Crystal & Space group & Theory & Result \\
\hline
Ca2La2In2N & I41/amd & r2SCAN & ρλ product along the least favorable axis 132 ×10⁻¹⁶ Ω m² \\
Na6PbO5 & I4mm & r2SCAN & m$_{n}$* parallel to the (001) plane 0.38 mₑ; effective mass of electrons along the crystallographic c axis 0.39 mₑ \\
ZnVP$_{2}$O$_{7}$ & P-1 & r2SCAN+U & EFG tensor eigenvalue V$_{zz}$ for Zn -7.83 ×10²¹ V/m²; EFG asymmetry parameter η at the Zn site 0.15; magnitude of the Zn quadrupole coupling constant 23.1 MHz; frequency of the uppermost Zn NQR line 6.90 MHz; EFG tensor eigenvalue V$_{zz}$ for V 4.23 ×10²¹ V/m²; EFG asymmetry parameter η at the V site 0.74 \\
C6H10O6 & C2 & r2SCAN+rVV10 shifted to the HSE06 gap & refractive index in the long-wavelength limit 1.55; optical dielectric constant 2.41; refractive index at 589 nm 1.56; long-wavelength Δn 0.020; optical birefringence at 589 nm 0.022; V$_{d}$ 68 \\
Ag2SnTe3 & Cmc21 & r2SCAN+SOC & spin splitting ΔE$_{VB}$ 80 meV; k-linear spin-splitting coefficient of the valence band 2.8 eV Å; spin splitting Δ$_{CB}$ 31 meV; spin-splitting parameter α of the conduction band 1.6 eV Å \\
Ti$_{4}$FeRu$_{3}$ & Pmmm & r2SCAN & ρλ product along the least favorable axis 30.9 ×10⁻¹⁶ Ω m² \\
Y$_{2}$Ti$_{2}$Ge$_{2}$N & I4/mmm & r2SCAN & average QTAIM atomic volume of Y 16.5 Å³; average QTAIM atomic volume of Ti 10.5 Å³; average QTAIM atomic volume of Ge 30.7 Å³; average QTAIM atomic volume of N 12.4 Å³ \\
C$_{11}$H$_{16}$O$_{5}$ & P-1 & r2SCAN+rVV10 & electron effective mass 13.00 mₑ \\
BaHfZnAs$_{3}$ & P2$_{1}$/m & r2SCAN+rVV10 & EFG tensor eigenvalue V$_{zz}$ for Ba -2.59 ×10²¹ V/m²; EFG asymmetry parameter η at the Ba site 0.93; magnitude of the Ba quadrupole coupling constant 14.8 MHz; frequency of the uppermost Ba NQR line 8.38 MHz; EFG tensor eigenvalue V$_{zz}$ for Hf -8.47 ×10²¹ V/m²; EFG asymmetry parameter η at the Hf site 0.58 \\
sodium tellurate dihydrate & C2/c & r2SCAN+SOC & spin splitting ΔE$_{VB}$ 0.00 meV; k-linear spin-splitting coefficient of the valence band 0.00 eV Å; spin splitting Δ$_{CB}$ 0.00 meV; spin-splitting parameter α of the conduction band 0.00 eV Å \\
Zr$_{5}$Ge$_{3}$N & P6$_{3}$/mcm & r2SCAN & formation energy per atom -1.2 eV per atom \\
Rb$_{3}$Bi$_{2}$ScS$_{6}$ & C2/m & r2SCAN+rVV10 & electron effective mass 0.61 mₑ \\
AgMoO$_{3}$F & P2$_{1}$/m & r2SCAN+SOC & spin splitting ΔE$_{VB}$ 0.00 meV; k-linear spin-splitting coefficient of the valence band 0.00 eV Å; spin splitting Δ$_{CB}$ 0.00 meV; spin-splitting parameter α of the conduction band 0.00 eV Å \\
Ta$_{4}$V$_{3}$Rh & P4/mmm & r2SCAN & N(E$_{F}$) including spin-orbit coupling 0.90 per eV per atom; atomization energy per atom with SOC 6.35 eV per atom \\
Ta$_{4}$ZnAlC$_{2}$ & P-6m2 & r2SCAN & real part of the dielectric constant at a wavelength of 633 nm -1.6; Im(ε) at 633 nm 16 \\
shandite-type Pd$_{3}$Pb$_{2}$S$_{2}$ & - & r2SCAN & unscreened Drude plasma frequency ħω_p 1.77 eV; lowest bare plasma energy over all polarisations 1.61 eV; lowest plasmon energy 14.76 eV; percentage of solar radiation absorbed by an opaque slab 49 %; visible transmittance T$_{vis}$ at a film thickness of 10 nm 29 %; width of the photon-energy range with hyperbolic dispersion 0.00 eV \\
Li$_{2}$NbI$_{6}$ & R-3 & r2SCAN+rVV10 & electron effective mass 1.50 mₑ \\
V$_{5}$W$_{3}$O$_{20}$ & P1 & r2SCAN+U & electron effective mass at 8° from the b axis 14 mₑ; electron effective mass along a direction 9° from [100] 26 mₑ \\
Ca$_{8}$CuGa$_{2}$ & C2/m & r2SCAN & lightness (L*) 78; CIE 1976 a* coordinate 0.00; b* value -1; chroma in the CIE L*a*b* colour space 1 \\
anglesite (PbSO4) & Pnma & r2SCAN & O 2p orbital occupancy per atom 4.9; O 2p-band center vs. VBM (occupied states) -2.95 eV \\
Y$_{2}$Ni$_{3}$PtGa$_{2}$ & P3m1 & r2SCAN & Ga 4s orbital occupancy per atom 1.2; E$_{F}$-referenced center of mass of the occupied Ga 4s partial DOS -7.24 eV; Ga 4p orbital occupancy per atom 2.5; E$_{F}$-referenced center of mass of the occupied Ga 4p partial DOS -3.20 eV \\
Sc$_{12}$Co$_{6}$Si & Im-3 & r2SCAN & shear modulus μ 42.7 GPa; Young's modulus of elasticity 109 GPa; Poisson's ratio 0.27; density 4.34 g/cm3; bulk modulus −V(∂P/∂V) 80.6 GPa; universal elastic anisotropy (A$_{U}$) 0.01 \\
alpha-Sr3(PO4)2 & R-3m & r2SCAN shifted to the HSE06 gap & direct optical absorption onset E$_{onset}$ at 1 μm⁻¹ 7.85 eV; calculated optical absorption onset relative to E$_{g}$ 0.41 eV; direct optical absorption onset E$_{onset}$ at 10 μm⁻¹ 8.07 eV; direct optical absorption coefficient α at λ = 589 nm 0.00 per μm; ideal PCE at 0.5 μm absorber thickness (direct transitions only) 0.0 % \\
Ba2B10O17 & P-1 & r2SCAN & electron effective mass 0.75 mₑ \\
AuGaSi & C2/m & r2SCAN & partial DOS of Au 5d states at E$_{F}$ per eV and Au atom 0.11; partial DOS of Ga 4s states at E$_{F}$ per eV and Ga atom 0.12; partial DOS of Ga 4p states at E$_{F}$ per eV and Ga atom 0.31; partial DOS of Si 3p states at E$_{F}$ per eV and Si atom 0.19 \\
Cs3CaMg2Cl9 & P-3m1 & r2SCAN+rVV10 & electron effective mass 0.43 mₑ \\
NiIr$_{2}$ & I4/mmm & r2SCAN & EFG tensor eigenvalue V$_{zz}$ for Ni 3.19 ×10²¹ V/m²; EFG asymmetry parameter η at the Ni site 0.00; magnitude of the Ni quadrupole coupling constant 12.5 MHz; frequency of the uppermost Ni NQR line 6.25 MHz \\
K2SrPbBr6 & P21/c & r2SCAN+rVV10 & average Bader charge of K 0.86 e; average Bader charge of Sr 1.58 e; average Bader charge of Pb 1.22 e; average Bader charge of Br -0.75 e \\
Sc$_{2}$AuSi$_{2}$ & C2/m & r2SCAN & lightness (L*) 75; CIE 1976 a* coordinate -2; b* value 2; chroma in the CIE L*a*b* colour space 3 \\
ordered Ba$_{0.5}$Sr$_{0.5}$HfO$_{3}$ & I-42m & r2SCAN+SOC & r2SCAN E$_{g}$ w/ SOC 4.40 eV \\
rubidium hexacyanocobaltate(III) & P2$_{1}$/c & r2SCAN & closest C–N contact distance 1.16 Å; closest Co–C contact distance 1.87 Å; closest Rb–N contact distance 2.92 Å \\
antiperovskite Sc3InN & Pm-3m & r2SCAN & EFG tensor eigenvalue V$_{zz}$ for Sc -7.17 ×10²¹ V/m²; EFG asymmetry parameter η at the Sc site 0.00; magnitude of the Sc quadrupole coupling constant 38.1 MHz; frequency of the uppermost Sc NQR line 8.17 MHz; EFG tensor eigenvalue V$_{zz}$ for In 0.00 ×10²¹ V/m²; EFG tensor eigenvalue V$_{zz}$ for N 0.00 ×10²¹ V/m² \\